transition-state theory on r2SCAN+rVV10 predicts that ZrCl4 adsorbed on a full inhibitor layer of (dimethylamino)trimethylsilane (bound by SiMe3(NMe2) + H* → SiC3H9* + C2H7N; 2.5 per nm²) on amorphous HfO2 surface with an OH density of 6.7 nm⁻² (A = 1.19 nm², P = 10 Pa) (remark: not checked against measurements; one patch of a glass that a learned potential made; with estimated vibrations) has a log10 of the equilibrium site occupancy (fraction of sites) by the intact molecule at 250 °C, neglecting reactions of -3.2.